Simulation summary

[HSE06 ΔSCF on r²SCAN geometries] silicon (Si), interstitial Ni atom adjacent to a substitutional Se atom, charge 0, atom: Ni with 6 Si at 2.26 to 2.43 Å, part of the defect (remark: such values missed their lab check, which had only other elements; one k-point can split like atoms by about 0.3 eV): Ni 2p core-level binding energy shift relative to interstitial Ni in charge state 0 = -0.06 eV